Simulation summary

Task: estimate the DFT-PBEsol result for TaHfGeAs3 (Pmm2).
Answer: density 10.35 g/cm³, energy above competing phases 49 meV/atom and states at Fermi level 0.27 per eV per atom